According to LDA on r2SCAN+rVV10 geometries, an isolated slab with 8 metal-atom layers built from bulk ferroelectric Pca21 Hf₀.₅Zr₀.₅O₂ in the (011) orientation (P ∥ c, alternating Hf/Zr planes, 1×2 cell, 3 OH⁻ (+ face) and 3 H⁺ (− face) adsorbed per 75 Å²) (remark: not checked against measurements; includes the effect of the field from its faces' net charge; it may have no barrier to the lower form; only metastable) has a slab energy in excess of the bulk crystal and free H₂O at 0 K, divided by the total area of both surfaces of 1.008 J m-2 and a total energy referenced to the bulk monoclinic (P21/c) crystal and isolated H₂O molecules at T = 0 K of 338.0 meV per cation.